Task: estimate the r2SCAN with HSE06 band edges result for palladium hydride on SiGe (110) (remark: this method failed its lab check).
Answer: hole barrier 0.28 eV

Q: What does r2SCAN + SOC give for electrons in the conduction band of Ba₆Nb₂O₁₁ (P1)?
A: The Seebeck coefficient at 300 K (doping 1e+18 per cm³) is -619 μV/K, the Seebeck coefficient at 300 K (doping 1e+19 per cm³) is -422 μV/K, the Seebeck coefficient at 300 K (doping 1e+20 per cm³) is -230 μV/K and the Seebeck coefficient at 300 K (doping 1e+21 per cm³) is -82 μV/K.

Q: What does r2SCAN + SOC give for Ni₂Pt₆Al (P4₂/mnm)?
A: The magnetic anisotropy constant is 0.55 MJ/m³, the magnetic anisotropy energy is 0.22 meV per magnetic atom, the magnetic anisotropy field is 6.1 T, the magnetic hardness parameter is 3.64 and the bound on the energy product is 10 kJ/m³.

Task: estimate the r²SCAN result for Ti₄Nb₄Al (Fmmm).
Answer: universal anisotropy index 1.2

Q: What does r²SCAN give for La₂RhIr₄B₄ (Fmmm)?
A: The field gradient's asymmetry (Rh) is 0.51.

Task: estimate the r2SCAN+rVV10 with HSE06 band edges result for N on O's site in Ba4O3 (P-43m) (in the growth that favours it most).
Answer: formation energy with Fermi level in mid gap 0.32 eV

Q: What does r²SCAN give for Fe4Pd5Pt (P4/mmm)?
A: The field gradient Vzz (Pt) is -1.86 ×10²¹ V/m² and the field gradient's asymmetry (Pt) is 0.00.

Task: estimate the r²SCAN result for Sc5CoIr4 (P4/mmm).
Answer: universal anisotropy index 0.05

Task: estimate the r2SCAN+U result for Rb2NaNiF6 (I4/mmm).
Answer: nearest neighbours (Ni–F) 1.82 Å, nearest neighbours (Na–F) 2.25 Å and nearest neighbours (Rb–F) 2.92 Å

Q: What does r²SCAN give for BaPd(PO4)2 (C2/m) (at 300 K)?
A: The four phonon percent of heat carrying phonons scattering is 11 and the tunnelling percent of conductivity is 9.

Q: What does r2SCAN + SOC give for ZrCuSiAs (P4/nmm) (remark: The undoped crystal's own electrons and holes change the coefficient by 10 μV/K or more up to 10²¹ per cm³ at 300 K, up to 10²¹ at 600 K and up to 10²¹ at 900 K, and the second set's often at heavier doping and lower temperature too. Those values, of which some even have their sign reversed, hang on the overlap, and on giving electrons and holes the same relaxation time. r2SCAN can close a real gap. HSE06 gives these bands no gap)?
A: The undoped Seebeck coefficient (a, 300 K) is -7 μV/K, the undoped Seebeck coefficient (c, 600 K) is -1 μV/K and the undoped Seebeck coefficient (c, 900 K) is -1 μV/K.

Task: estimate the r2SCAN + SOC result for Nb5Mo4Mn (P4/mmm).
Answer: orbital moments (spins along c, Mn) 0.009 μB and orbital moments (spins along a, Mn) 0.011 μB